| compound | space group | case | theory | remark | result |
|---|---|---|---|---|---|
| beta-Ga2O3 | C2/m | Au on Ga's site, in its lowest form at each charge | r²SCAN | not checked against measurements | lowest principal value of the elastic dipole tensor for q = +2, E$_F$ = E$_{VBM}$ (positive = expansive) 2.4 eV; middle of the three eigenvalues of the elastic dipole P, charge state q = +2, Fermi level pinned at the VBM, P > 0 for expansion 6.7 eV; P$_{max}$(q = +2, E$_F$ = E$_{VBM}$), largest eigenvalue of the elastic dipole tensor (positive = expansion) 7.2 eV |
| alpha-quartz silicon dioxide | - | fluorine-nitrogen pair (F$_{i}$–N$_{O}$), lowest-energy configuration for each charge state | r²SCAN | not checked against measurements | lowest principal value of the force dipole tensor at defect charge q = 0 (positive when it dilates the crystal) 0.4 eV; second-largest principal component of the elastic dipole tensor for charge state 0 (positive if the defect expands the lattice) 3.2 eV; P$_1$ in the 0 charge state (elastic dipole principal values ordered P$_1$ ≥ P$_2$ ≥ P$_3$, positive for dilatation of the crystal) 5.2 eV |